Ca2MgSe3 (space group Immm, No. 71) | HISS | computed band gap: 3.66 eV
YTlP2Se6 (space group P21, No. 4), Cl incorporated on the Se sublattice (Cl(Se)) (site 6 of 6), 4.17% Cl substitution | B3LYP | computed gap between filled and empty levels: 1.369 eV | net spin moment of the cell: 1 μB | largest spin moment on one atom: 0.182 μB
In3Al2Sb5 (space group R3m, No. 160), Ga incorporated on the Al sublattice (Ga(Al)) (site 2 of 2), substitution level 1/8 | r2SCAN | substitution energy: 0.13 eV
CdHg3SeTe3 (space group R3m), Br substituting for Se, 1 in 4 | BEEF-vdW (remark: doubtful: it includes the strain energy of another functional's geometry) | substitution energy: -0.50 eV
Ti2Pt (100) (space group I4/mmm, No. 139), 7.8 Å thin film | MS-PBEl | computed band gap: 0.00 eV
Sr2OTe (space group P4/nmm, No. 129), Bi incorporated on the Te sublattice (Bi(Te)), substitution level 1/8 | optB86b-vdW | net spin moment of the cell: 1 μB
NiAs-type titanium monoselenide, Sc incorporated on the Ti sublattice (Sc(Ti)), substitution level 1/18 | PET-OMat-S (machine-learned potential) | substitution energy: -0.78 eV
RhPd2In6 (space group P-3m1), (11-20) surface, 4.5 Å film | MGGAC (remark: doubtful) | density of states within about 0.2 eV of the Fermi level: 0.605 states/eV per atom